Crystal & Space group & Case & Method & Remark & Result \\
\hline
SnCdSe2 & Pmmn, No. 59 & - & hybrid DFT (HSE06) & - & calculated E_gap 0.5 eV \\
Mg2Zn2Se3Te & Cm, No. 8 & - & DFT (r2SCAN) & without LO-TO splitting & highest Γ-point phonon frequency 278 cm^-1 \\
HfRuCuSi2 & I-4m2 & +0.75% biaxial strain in the (001) plane & DFT (r2SCAN) & - & frequency of the lowest Γ-point optical mode (negative values denote imaginary frequencies) 112.2 cm^-1 \\
BaSrCo2Ga2Sn4 & Amm2 & - & PET-OMat-S (machine-learned potential) & - & ΔE_f -0.4 eV/atom \\